1. amorphous InGaZnO4 of low density (4.75 g/cm³), O atom (bonded to 1 In and 2 Ga; 3.30 Å from the defect) at interstitial H (charge -1; as H on metal; nearest metals In at 1.8 Å, Ga at 2.8 Å, In at 3.1 Å, In at 3.1 Å and Zn at 3.2 Å): DFT-r2SCAN (remark: not checked against measurements; a learned potential made the glass; usually not the lowest form at this charge; without the cell's charged background, about 0.2 eV higher per unit of positive charge; with the core hole its sign may differ) initial-state ΔBE(O 1s) vs. the O mean in the defect-free film -0.24 eV, initial-state contribution to the O 1s binding energy shift, referenced to the same atom with no defect present -0.19 eV